Simulation summary

According to r²SCAN+rVV10, a-As14Ge38Se48 (remark: a learned potential made the glass) has a density of 4.635 g/cm³, a Young's modulus of 27.9 GPa, a mean coordination of 2.88, a mean bond length of 2.445 Å and a formation energy of -0.107 eV/atom.
According to r²SCAN+rVV10, a-Si0.54Ca0.35Al0.11O1.595 (remark: a learned potential made the glass) has a density of 2.714 g/cm³, a Young's modulus of 75.1 GPa, a mean coordination of the cations of 4.76, a mean bond length of 1.990 Å and a formation energy of -3.16 eV/atom.
At the r²SCAN+rVV10 level, amorphous Al58Lu29Si13 oxide (remark: a learned potential made the glass) shows a density of 4.993 g/cm³, a Young's modulus of 126 GPa, a mean coordination of the cations of 4.89, a mean bond length of 1.944 Å and a formation energy of -3.35 eV/atom.
According to r²SCAN+rVV10, a-Sn0.41Zn0.39Ga0.2O1.51 (remark: a learned potential made the glass) has a density of 6.049 g/cm³, a Young's modulus of 116 GPa, a mean coordination of the cations of 5.01, a mean bond length of 2.008 Å and a formation energy of -1.75 eV/atom.